When ScZnAlO4 in R3m is calculated with hybrid DFT (HSE06), the calculated band gap is 4.24 eV.